Task: estimate the PBEsol on r2SCAN+rVV10 geometries result for an unsupported 7-cation-layer (101) slab cleaved from ferroelectric o-Hf0.5Zr0.5O2 (Pca21) (polar axis c, Hf and Zr in alternate planes, bare) (remark: not checked against measurements).
Answer: energy of the crystal that it was cut from relative to the bulk monoclinic (P21/c) phase 55.2 meV per cation and vacuum level at the polarization's positive face minus that at its negative face -1.77 eV

Task: estimate the one-shot HSE06 on r2SCAN+rVV10 orbitals and geometries result for an unsupported 10-cation-layer (011) slab cleaved from ferroelectric o-HfO2 (Pca21) (polar axis c, bare) (remark: not checked against measurements).
Answer: energy of the crystal that it was cut from relative to the bulk monoclinic (P21/c) phase 71.9 meV per cation

Q: What does r2SCAN on r2SCAN+rVV10 geometries give for an antipolar o-ZrO2 (210) film (Pbca, freestanding, 3 cation layers thick) (indexed on a 10.1 × 5.3 × 5.1 Å cell, bare) (remark: not checked against measurements)?
A: The energy of the crystal that it was cut from relative to the bulk monoclinic (P21/c) phase is 39.8 meV per cation.